{"compound": "SnOS", "space_group": "No. 198", "method": "DFT-PBEsol", "remark": "doubtful: the gap is so narrow that the bands may be inverted", "hole effective mass (harmonic mean over directions) [m₀]": 1.295}
{"compound": "NaCl-type BaTe", "system": "uniaxial strain ∥ [110]: -1.5%", "method": "DFT-PBEsol", "hole effective mass (harmonic mean over directions) [m₀]": 0.361, "Hill shear modulus [GPa]": 18.01, "E_Hill [GPa]": 45.71, "E(ε) − E(0) [meV atom⁻¹]": 1.100, "uniaxial stress σ (positive in tension) [GPa]": -0.530}
{"compound": "InB2N3", "space_group": "No. 156", "method": "DFT (r2SCAN)", "hole effective mass (harmonic mean over directions) [m₀]": 0.596}
{"compound": "β-Li3Sb", "system": "under biaxial strain of +0.8% in the (001) plane", "method": "DFT (LDA)", "hole effective mass (harmonic mean over directions) [m₀]": 0.276, "E(ε) − E(0) [meV atom⁻¹]": 0.311, "average in-plane stress (σxx + σyy)/2 (tensile > 0) [GPa]": 0.391}
{"compound": "zinc-blende BeS", "system": "+2.4% [111] uniaxial strain, lateral dimensions fixed", "method": "DFT (LDA)", "hole effective mass (harmonic mean over directions) [m₀]": 0.456, "E(ε) − E(0) [meV atom⁻¹]": 5.115, "uniaxial stress σ (positive in tension) [GPa]": 4.909}
{"compound": "zinc-blende ZnSe", "space_group": "No. 216", "system": "under biaxial strain of +1.5% in the (001) plane", "method": "PW91", "hole effective mass (harmonic mean over directions) [m₀]": 0.206, "E(ε) − E(0) [meV atom⁻¹]": 2.251, "average in-plane stress (σxx + σyy)/2 (tensile > 0) [GPa]": 1.064, "experimental value": "unstrained ZnSe (F-43m): hole mass 0.6 m_e (density-of-states)"}
{"compound": "2H-SiC", "space_group": "P63mc", "system": "+2.25% shear strain between [0001] and [11-20]", "method": "RPBE", "hole effective mass (harmonic mean over directions) [m₀]": 0.654, "E(ε) − E(0) [meV atom⁻¹]": 2.540, "σ_shear [GPa]": 3.381, "experimental value": "unstrained SiC (6H, P63mc): hole mass 1 m_e (single overall value)"}
{"compound": "InGa2AlP4", "space_group": "No. 115", "method": "DFT-PBEsol", "hole effective mass (harmonic mean over directions) [m₀]": 0.227, "Hill shear modulus [GPa]": 44.68, "E_Hill [GPa]": 113.1, "C11 [GPa]": 148.4, "C12 [GPa]": 31.77}